Simulation summary

Formula	Case	Method	Remark	Result
Ti at a Σ = 11 (113)[1-10] symmetric tilt GB in body-centred cubic Mo	one solute atom per 0.99 nm²	PBEsol	only its sign in r2SCAN was checked against measurements	ΔW_sep per solute atom (Rice-Wang), solute at the most stable site of either fracture surface, negative for embrittlement 0.16 eV
S substituting for Cu at the coincidence interface of Al-terminated θ-CuAl2(001) with two sheets of graphene	one solute atom per 1.08 nm², matched at 3:20 surface cells, rotated by 15°, graphene strained by 3.5% and -0.4%	r2SCAN+rVV10	the same calculation in r2SCAN missed its lab check; an idealized interface, with no sites tried inside the graphene	Δ(2γ_int) per solute atom in the Rice-Wang model, solute on the CuAl2 fracture surface (negative = embrittling) -0.28 eV; areal change in work of separation caused by the solute (negative if embrittling), solute on the CuAl2 fracture surface -0.04 J/m^2
H-doped Ir Σ5 (210)[001] symmetric tilt grain boundary (fcc)	one solute atom per 0.83 nm²	RPBE	only its sign in r2SCAN was checked against measurements; the fracture surfaces are metastable	ΔW_sep per solute atom (Rice-Wang), solute at the most stable site of either fracture surface, negative for embrittlement -0.85 eV
Ta substituting for Rh at the Σ3 (112)[1-10] symmetric tilt grain boundary in CsCl-type RhAl	one solute atom per 0.87 nm²	PBEsol	not checked against measurements	Rice-Wang strengthening energy per solute atom (positive = strengthening, negative = embrittling), solute left at its as-cleaved site 0.66 eV